Calculated properties

[r2SCAN] tetragonal ThIr2P2 in P4/nmm: enthalpy of formation = -1.15 eV atom⁻¹
[r2SCAN] rhombohedral EuHfO3 in R-3c: highest magnetic moment on any atom = 6.73 μ_B, net magnetization = 1.20 T, energetic preference for ferromagnetism over the lowest-lying alternative ordering = 1 meV per magnetic atom